First-principles data

When β-MgMoO<sub>4</sub> (under biaxial strain of -2.25% in the (001) plane) is calculated with DFT (PBEsol), the energy relative to the unstrained structure is 7.855 meV per atom and the average in-plane normal stress (+ tensile, − compressive) is -3.819 GPa.

We ran PET-MAD-S 1.6 (machine-learned potential) on Mg2LaAs2 in P-3m1 (+3% biaxial strain in the (0001) plane) and found that its energy relative to the unstrained structure is 14.01 meV per atom and its average in-plane normal stress (+ tensile, − compressive) is 2.999 GPa.

When CeGeNi in P6<sub>3</sub>/mmc is calculated with MN12-SX, the calculated direct band gap is 0.283 eV.

When Ni<sub>7</sub>Pt in Cmmm (under biaxial strain of +2.4% in the (001) plane) is calculated with DFT (PBEsol), the net magnetization is 0.60 μB per atom.